* perovskite Ti3AlC: DFT (PBE) energy of formation -0.63 eV per atom
* ordered Nb0.5Ta0.5MoS4 in P-6m2, No. 187: TPSS (remark: doubtful) density of states within about 0.4 eV of the Fermi level 0.338 states/eV per atom
* GeGa2Te4 in I-4m2, at 4 GPa: DFT-LDA (remark: doubtful) density of states within about 0.2 eV of the Fermi level 0.485 states/eV per atom
* gallium monoselenide (GaSe), atomically thin sheet, same cell size and shape as GaTe: hybrid DFT (HSE06) calculated band gap 1.69 eV